Calculated properties

compound  symmetry  case  method  remark  formation energy [eV]
Ca₂O₆SrTe  R3̄  neutral Sr-on-Ca antisite (Sr_Ca), 40-atom cell, from the pure elements  HSE  doubtful: it includes the strain energy of another functional's geometry  0.10
Ba2AuAg3Sn4  P-4m2  neutral Ag vacancy (5-fold site), 30-atom cell, from the pure elements  r2SCAN+SOC  doubtful: it includes the strain energy of another functional's geometry  0.67
Hf4ZrSe5Te5  P3m1  neutral Hf vacancy (site 2 of 4), 45-atom cell, from the pure elements  optB86b-vdW  doubtful: it includes the strain energy of another functional's geometry  4.46
InRh₂Si  P4/mmm  neutral Si-on-In antisite (Si_In), 32-atom cell, from the pure elements  AM05  doubtful: it includes the strain energy of another functional's geometry  0.71
In₂Pt₅Rh  Pbam  neutral Rh-on-In antisite (Rh_In), 32-atom cell, from the pure elements  WC  doubtful: it includes the strain energy of another functional's geometry  1.54
NbVW₂  F4̄3m  neutral Nb-on-W antisite (Nb_W) (next to 4 V and 4 W), 32-atom cell, from the pure elements  TM  doubtful: it includes the strain energy of another functional's geometry  0.30
Ge₂RhSiSr  I4mm  neutral Si-site vacancy (V_Si), 45-atom cell, from the pure elements  HSE  doubtful: it includes the strain energy of another functional's geometry  1.33
GaLiO₈Rh₄  F4̄3m  neutral Ga-on-Li antisite (Ga_Li), 56-atom cell, from the pure elements  r2SCAN+rVV10  -  2.66
Cr₂Ni₁₃  P1̄  neutral Ni-site vacancy (V_Ni) (site 5 of 7), 30-atom cell, Ni-rich  r2SCAN+rVV10  doubtful: it includes the strain energy of another functional's geometry  0.31
Na₂O₂Zn  P2₁/c  neutral Na-site vacancy (V_Na) (site 1 of 2), 40-atom cell, from the pure elements  LDA  doubtful: it includes the strain energy of another functional's geometry  3.36
HfZrCS  R3m  neutral Hf vacancy, 28-atom cell, from the pure elements  r2SCAN+SOC  doubtful: it includes the strain energy of another functional's geometry  4.96
CN₄Ti₅  I4/mmm  neutral N-site vacancy (V_N) (site 2 of 2), 50-atom cell, from the pure elements  LDA  doubtful: it includes the strain energy of another functional's geometry  3.44